{"formula": "α-cristobalite SiO₂(101) surface with a single-silanol density of 4.9 nm⁻²", "case": "reaction O-Hf(OMe)3* + H2O → O-Hf(OH)(OMe)2* + MeOH (co-reactant's ligand exchange; following O-H* + Hf(OMe)4 → O-Hf(OMe)3* + MeOH; the grafted Hf is bonded to one O and one OH of the surface), lateral cell area of 1.63 nm²", "xc": "transition-state theory on RPBE//r²SCAN+rVV10", "remark": "r2SCAN+rVV10 missed its lab check on barriers; the products lie above the transition state", "log10 k (s⁻¹) for barrier crossing from the adsorbed state, 100 °C": 8.3, "log10 k (s⁻¹) for barrier crossing from the adsorbed state, 200 °C": 9.2, "log10 k (s⁻¹) for barrier crossing from the adsorbed state, 300 °C": 9.7, "log10 k (s⁻¹) for barrier crossing from the adsorbed state, 400 °C": 10.1}
{"formula": "otherwise clean Si(001)-2×1", "case": "reaction SiH2* → SiH* + H* (decomposition of an adsorbed fragment; the group's H moves to a surface Si atom that is bonded to its site) bridging neighbouring atoms of two dimers in one row (Si and Ge), 2.36 nm² cell", "xc": "transition-state theory on r²SCAN+rVV10", "remark": "this method missed its lab check on barriers; a state with two lone dangling bonds may have a lower, spin-polarized form", "log10 of the rate constant in s⁻¹ at 400 °C": 6.1, "log10 of the rate constant in s⁻¹ at 600 °C": 7.8, "log10 of the rate constant in s⁻¹ at 800 °C": 8.8, "log10 of the rate constant in s⁻¹ at 1000 °C": 9.5}
{"formula": "otherwise hydrogen-terminated 4H-SiC(0001̄) surface with steps one bilayer high", "case": "reaction C2H5* → H* + C2H4(g) (β-hydride elimination; the group's β H atom goes to the Si atom that bore the alkyl) at two neighbouring atoms of a step's edge (Si-C2H5 and Si-H), lateral cell area of 2.62 nm²", "xc": "transition-state theory on RPBE//r²SCAN+rVV10", "remark": "not checked against measurements", "log10 of the rate constant in s⁻¹ at 1100 °C": 2.4, "log10 of the rate constant in s⁻¹ at 1350 °C": 4.2, "log10 of the rate constant in s⁻¹ at 1600 °C": 5.4}
{"formula": "otherwise H-covered Si(001)-(2×1) with SB steps (rebonded)", "case": "reaction Si2H5* + H* → SiH2* + SiH4(g) (elimination from an adsorbed fragment; the group's SiH3 leaves with the other site's H) at two neighbouring rebonded atoms at a step's foot (Si-Si2H5 and Si-H), lateral cell area of 4.73 nm²", "xc": "transition-state theory on r²SCAN+rVV10", "remark": "not checked against measurements", "log10 of the rate constant in s⁻¹ at 400 °C": -7.5, "log10 of the rate constant in s⁻¹ at 600 °C": -3.1, "log10 of the rate constant in s⁻¹ at 800 °C": -0.3, "log10 of the rate constant in s⁻¹ at 1000 °C": 1.6}
{"formula": "hydroxylated monoclinic HfO₂(1̄11) with 2.3 terminal and 2.3 bridging OH/nm²", "case": "reaction O-H* + HfBr4 → O-HfBr3* + HBr (first ligand exchange), lateral cell area of 1.31 nm²", "xc": "transition-state theory on r²SCAN+rVV10", "remark": "this method missed its lab check on barriers; a lower path may exist; other bonds change too; the products lie above the transition state", "log10 k (s⁻¹) for barrier crossing from the adsorbed state, 100 °C": 2.9, "log10 k (s⁻¹) for barrier crossing from the adsorbed state, 200 °C": 5.0, "log10 k (s⁻¹) for barrier crossing from the adsorbed state, 300 °C": 6.3, "log10 k (s⁻¹) for barrier crossing from the adsorbed state, 400 °C": 7.2}
{"formula": "β-Si₃N₄(0001) bearing 6.0 NH₂ groups and 6.0 NH groups per nm²", "case": "reaction N-SiH(NMe2)2* + NH3 → N-SiH(NH2)(NMe2)* + HNMe2 (co-reactant's ligand exchange; following N-H* + SiH(NMe2)3 → N-SiH(NMe2)2* + HNMe2; the grafted Si is bonded to one NH of the surface), lateral cell area of 1.50 nm²", "xc": "transition-state theory on r²SCAN+rVV10", "remark": "this method missed its lab check on barriers", "log10 k (s⁻¹) for barrier crossing from the adsorbed state, 300 °C": -2.3, "log10 k (s⁻¹) for barrier crossing from the adsorbed state, 400 °C": -0.3}
{"formula": "Ru(0001) with 4.0×10¹⁴ F/cm² on its terrace", "case": "etch step *RuO + *F → RuOF(g) (the Ru is an adatom, and takes F from the terrace), A = 1.01 nm² per surface cell", "xc": "transition-state theory on rev-vdW-DF2//r²SCAN+rVV10", "remark": "not checked against measurements; a higher saddle may lie on the way; a structure isn't fully relaxed; its electronic state is in doubt; the products lie above the transition state", "log10 of the rate constant for crossing the barrier (in s⁻¹) at 25 °C": 3.5, "log10 of the rate constant for crossing the barrier (in s⁻¹) at 250 °C": 7.6, "log10 of the rate constant for crossing the barrier (in s⁻¹) at 600 °C": 9.8}
{"formula": "defective α-AlF₃(011̄2) surface with one AlF₃ added as an ad-unit", "case": "ligand transfer F* + AlCl2(CH3) → Cl* + AlFCl(CH3), which hands Cl to the added Al atom (originally bonded to 5 F), A = 1.92 nm² per surface cell", "xc": "transition-state theory on r²SCAN+rVV10", "remark": "this method missed its lab check on barriers; a higher saddle may lie on the way; a lower path may exist; the barrier may be largely the molecule's release from another site", "log10 k (k in s⁻¹) at 150 °C, starting from the adsorbed state": -22.2, "log10 k (k in s⁻¹) at 250 °C, starting from the adsorbed state": -15.3, "log10 k (k in s⁻¹) at 350 °C, starting from the adsorbed state": -10.7}